Computed values

## hexagonal NiY8 (P-62m)
DFT-r2SCAN results
near-Fermi-level density of states (DOS, window half-width ≈ 0.4 eV): 1.233 states/eV per atom

## rhombohedral Nb3ZrO6 (R-3), vanadium at the Zr position, sublattice concentration 1/4
r2SCAN+D3(BJ) results
remark: doubtful: the moment doesn't fit the electron count, so bands are partly filled on this k-mesh
total spin moment per cell: 1.222 μ_B
largest atomic spin magnetic moment: 1.509 μ_B

## monoclinic Zn4Mg3O7 (C2), neutral O interstitial (O_i), supercell size: 28 atoms
vdW-DF results
calculated largest eigenvalue gap in the neighborhood of the Fermi level: 2.202 eV
calculated HOMO-LUMO energy gap ΔEHL: 2.202 eV

## AlPtCa, film, in (100) orientation,, about 7 Å thick, with silicon in place of the outermost aluminum
DFT-HSE06 results
near-Fermi-level density of states (DOS, window half-width ≈ 0.2 eV): 0.272 states/eV per atom

## (100) monoclinic Co4FeGe surface (C2/m), 14.9-Å-thick slab
HISS results
remark: doubtful: the cells may be in different spin or electronic states, so their differences needn't come from the stated change
net magnetic moment μ: 1.7 Bohr magnetons per atom

## (110) tetragonal PdMn2Hf3 surface (P4/mmm), 6.7-Å-thick slab
DFT-HSE06 results
net magnetic moment μ: 0.8 Bohr magnetons per atom

## (10-10) hexagonal Sn2In3PtY3 surface (P-62m), 19.5-Å-thick slab
optPBE-vdW results
vacuum work function: 3.6 eV

## hexagonal magnesium boron nitride, Mn at the Mg position (Mn_Mg) (3-fold site), sublattice concentration 1/24
B1WC results
calculated HOMO-LUMO energy gap ΔEHL: 1.071 eV
total spin moment per cell: 5 μ_B
largest atomic spin magnetic moment: 4.312 μ_B

## (110) orthorhombic ordered Cd0.5Zn0.5S surface (Pmc2_1), 6.8-Å-thick slab
DFT-r2SCAN results
surface energy σ: 0.4 J m⁻²

## tetragonal ordered SrMg0.8Zn0.2 (P4/mmm)
DFT-HSE06 results
remark: doubtful: it includes the strain energy of another functional's geometry
heat of formation: 0.0 eV per atom

## monoclinic PdN2O6 (P2_1/c), freestanding sheet, N = 2 layers
HISS results
calculated VBM–CBM gap: 4.8 eV

## CsRbLi2Mo2O8 (P3)
DFT-r2SCAN results
atomic volume: 19 Å3/atom

## orthorhombic ordered CsZn3.5Cd0.5PAs2 (Fmm2)
DFT-HSE06 results
calculated VBM–CBM gap: 0.6 eV

## Tl2ZnSiTe4 (I-42m), (100) surface, 16.7 Å film
vdW-DF2 results
IP: 5.7 eV

## (100) tetragonal ordered Cd0.8Hg0.2Te surface (I-4m2), 6.9-Å-thick slab
r2SCAN+D3(BJ)-ATM results
IP: 5.4 eV

## triclinic ordered In0.5Al1.5BAs3 (P1)
HSE12 results
calculated largest eigenvalue gap in the neighborhood of the Fermi level: 0.858 eV
calculated HOMO-LUMO energy gap ΔEHL: 0.858 eV

## PrCoGe3 (I4mm), (100) surface, 4.2 Å film
SOGGA results
remark: doubtful: it includes the strain energy of another functional's geometry
surface energy σ: 1.4 J m⁻²

## TiAlNb2C4 (P-1), neutral Al-on-Nb antisite, 32-atom cell
LDA (VWN) results
near-Fermi-level density of states (DOS, window half-width ≈ 0.4 eV): 0.217 states/eV per atom

## monoclinic ordered Mg0.2Zn0.8Se0.8Te0.2 (Cm)
DFT-HSE06 results
calculated VBM–CBM gap: 2.2 eV

## (11-20) hexagonal AlTi4SiN2 surface (P-6m2), 5.9-Å-thick slab
DFT (LDA) results
near-Fermi-level density of states (DOS, window half-width ≈ 0.2 eV): 0.608 states/eV per atom

## (100) monoclinic Sn2Pb3Se2Te3 surface (C2/m), 19.1-Å-thick slab
HSE12 results
calculated VBM–CBM gap: 0.6 eV

## orthorhombic MoW2NbS8 (Pmm2), neutral vacancy on the S sublattice (V_S) (site 3 of 4), supercell size: 24 atoms
rev-vdW-DF2 results
near-Fermi-level density of states (DOS, window half-width ≈ 0.4 eV): 0.208 states/eV per atom

## cubic CdLi2Ge (Fm-3m)
DFT (LDA) results
remark: doubtful: it includes the strain energy of another functional's geometry
heat of formation: -0.3 eV per atom

## In2Al2NP3 (P3m1), (11-20) surface, 3.8 Å film
HSE12s results
calculated VBM–CBM gap: 3.0 eV

## monoclinic Al7Ag2Y3 (C2/m), Ga at the Al position (Ga_Al) (6-fold site), sublattice concentration 1/21
DFT-HSE06 results
remark: doubtful: it includes the strain energy of another functional's geometry
energy of substitution: 0.0 eV

## (001) monoclinic ordered Ga0.5Al0.5Cl2 surface (P2_1/c), 9.4-Å-thick slab
DFT-r2SCAN results
E_vac − E_CBM: 2.6 eV

## InAlO3 (Cmc21)
r2SCAN+D3(BJ) results
directionally averaged hole effective mass (harmonic mean): 1.742 mₑ
median photon energy of the optical transitions: 10.44 eV

## (0001) hexagonal SnPt3 surface (P6_3/mmc), 6.9-Å-thick slab
HSE12s results
vacuum work function: 5.2 eV

## trigonal SnPbMgS3 (P3m1), neutral vacancy on the Mg sublattice (V_Mg), supercell size: 24 atoms
r2SCANh results
calculated largest eigenvalue gap in the neighborhood of the Fermi level: 1.192 eV
calculated HOMO-LUMO energy gap ΔEHL: 1.192 eV

## tetragonal germanium disulfide (P4_2/nmc), Cd at the Ge position (Cd_Ge), sublattice concentration 1/8
DFT-PBEsol results
remark: doubtful: it includes the strain energy of another functional's geometry
energy of substitution: 1.6 eV

## φ-In2Ag (I4/mcm), Ni at the In position (Ni_In), sublattice concentration 1/16
DFT-r2SCAN results
energy of substitution: 0.7 eV

## AgCrTiS4 (I212121), neutral Ag-on-Cr antisite, 28-atom cell, from the pure elements
DFT-PBEsol results
formation energy E_f: 2.4 eV